Cs2HgI4 [P21, #4]
functional: PBEsol
cell parameter a: 7.816 Å
cell parameter along the b axis: 8.347 Å
unit-cell edge length c: 10.87 Å
density ρ: 4.861 g cm⁻³
mean nearest-neighbour (NN) spacing: 3.086 Å
∠(a, c) of the conventional cell: 110.2 deg

K3Cl2Br [P-6m2, #187]
functional: PBE+D3(BJ)
cell volume per atom: 32 Å^3/atom

InYAl4N6 [Cm, #8]
functional: PBEsol
formation energy from the elements: -1.2 eV atom⁻¹

ordered PbZr0.5Ti0.5O3 [Pmm2, #25], pressurized to 10 GPa
functional: AM05
calculated smallest direct gap: 2.285 eV